Calculated properties

With r2SCAN, we obtain for SrPb4Se4S in Immm a calculated electronic band gap of 1.24 eV.

With PBEsol, we obtain for silver zirconium fluoride (Ag7Zr6F31) in R-3 (uniaxial strain ε = -1% along [11-20]) a m_e* of 0.68 m₀.

Calculations on barium strontium gold oxide (Ba3SrAu2O) in C2/m with PBEsol yield an a of 7.183 Å, a b-axis length of 16.64 Å, a unit-cell parameter c of 4.904 Å, a density of 7.041 g cm⁻³ and an average nearest-neighbour interatomic distance of 2.832 Å.

With HSE06, we obtain for GaAl2N2As in P3m1 (remark: doubtful: it includes the strain energy of another functional's geometry) a ΔH_f of -0.70 eV/atom.

With optB88-vdW, we obtain for Ti2Mo2CN in Imm2 (-1.5% biaxial strain in the (100) plane) an average volume per atom of 12.6 Å³ per atom.

With rSCAN, we obtain for W2Mo2Se3Te5 in P3m1 (ε_biax = -4.5% in the (0001) plane, all other strains zero) a calculated E_g^dir of 0.936 eV.

With SevenNet-l3i5 (machine-learned potential), we obtain for ZnTlN3O6 in R3 an average volume per atom of 13.5 Å³ per atom.

Calculations on V3WFe2 intermetallic in P4/mmm with TM (remark: doubtful) yield a DOS within ~0.2 eV of E_F of 0.947 states/eV per atom, a spin polarization near E_F of 34.35 % and a largest on-site spin moment of 1.176 Bohr magnetons.

Calculations on NbMoWPt2Si6 in P1 (P1 order with 0% unlike pairs) with r2SCAN yield a ΔH_f of -0.28 eV/atom.

With OFR2, we obtain for lanthanum palladium arsenide (LaPd6As) in P4/mmm a ΔH_f of -0.45 eV/atom.

Calculations on manganese telluride (MnTe) in F-43m (+0.75% biaxial strain parallel to (111)) with PBEsol yield a μ_orb of the most magnetic element of 0.030 Bohr magnetons, a ΔE vs. the undeformed cell of 0.407 meV per atom and a mean in-plane stress σ_∥ (positive = tensile) of 0.376 GPa.

With HSE03, we obtain for L21 Ni2CuSn a calculated electronic band gap of 0.00 eV.

Calculations on ScHOSe in P21/m with r2SCAN yield a bulk elastic modulus of 78 GPa.

Calculations on hafnium tantalum telluride (HfTa2Te6) in C2/m (at 1 GPa) with rev-vdW-DF2 yield an average volume per atom of 26.8 Å³ per atom.

With PBEsol, we obtain for CsRbCdFeH6 in P3m1 (remark: doubtful) a direction-averaged hole mass m_h (harmonic mean) of 6.575 m₀.

Calculations on Cs2Hg2Br2I3Cl in Pm (uniaxial strain ε = +0.8% along [001]) with LDA (remark: doubtful) yield a direction-averaged hole mass m_h (harmonic mean) of 1.750 m₀.